CsClO4 (P4/ncc) / DFT-HSE06 / computed minimum direct band gap 7.80 eV
Sc$_2$IrO$_6$ (No. 150) / DFT-HSE06 / computed minimum direct band gap 2.02 eV
PbTiO$_4$ (No. 18) / r2SCAN+rVV10 / computed minimum direct band gap 1.99 eV
BaGa$_2$TiO$_6$ (No. 1) / DFT-r2SCAN / computed minimum direct band gap 4.67 eV
KLaReTcO$_6$ (No. 11) / DFT-HSE06 / computed minimum direct band gap 2.13 eV / ρ 7.48 g cm⁻³ / ΔE vs. competing phases 47 meV/atom
Sr$_3$TaO$_5$ (No. 148) / DFT-r2SCAN / computed minimum direct band gap 1.01 eV
CaIn$_2$TiO$_6$ (No. 7) / DFT-r2SCAN / computed minimum direct band gap 2.58 eV
CuGa2Si2N5 (P1) / DFT-r2SCAN / computed minimum direct band gap 1.22 eV
Mn$_2$CrTe$_3$ (No. 72) / DFT-HSE06 / computed minimum direct band gap 2.35 eV
Re$_2$BrCl$_7$ (No. 13) / DFT-HSE06 / computed minimum direct band gap 2.38 eV
Ni$_3$HfO$_5$ (No. 2) / r2SCAN+U / computed minimum direct band gap 3.17 eV
chalcopyrite ZnGeSb$_2$ / r2SCAN+rVV10 / computed minimum direct band gap 0.21 eV